Simulation summary

compound	case	theory	remark	result
V_O near the a-Al<sub>2</sub>O<sub>3</sub>/a-In<sub>3</sub>GaZn<sub>2</sub>O<sub>8</sub> interface	5.2 Å into the amorphous Al2O3 from interface 1, total charge +2, reaction: H in the O vacancy + H on a nearby anion → the vacancy + H2	DFT-HSE06	one path at one site in one model; an end point may not be fully relaxed; may include a change elsewhere in the stack; not checked against measurements	barrier height for the reverse reaction 1.10 eV
dissociation of C<sub>6</sub>H<sub>13</sub>NO<sub>4</sub> into H⁺ and C<sub>6</sub>H<sub>12</sub>NO<sub>4</sub>⁻ in aqueous solution	ligand, in any protonation state: bicinate	DLPNO-CCSD(T)/CBS//B3LYP-D4 plus ωB97M-V/SMD solvation with no outer waters and a literature proton hydration energy	the same calculation in ωB97M-V/SMD missed its lab check; the method's mean absolute error on like measurements is 3.2 log units	pKa (25 °C) 13.7
vacant O site with NH introduced, near the interface of amorphous HfO<sub>2</sub> on amorphous InGa<sub>3</sub>Zn<sub>2</sub>O<sub>8</sub>	0.2 Å into the amorphous HfO2 from interface 1	DFT-HSE06	one site in one model	net spin magnetic moment in charge state +1 1 μB; largest Hirshfeld-projected spin on any one atom, an N atom, charge state +1 0.70 μB
H adatom on clean Rh(111)	coverage 1.01 per nm²	rev-vdW-DF2	the same calculation in r2SCAN+rVV10 missed its lab check	electronic adsorption energy ΔE<sub>ads</sub>, exothermic negative -2.95 eV; adsorption energy referenced to half a gas-phase H<sub>2</sub> molecule -0.52 eV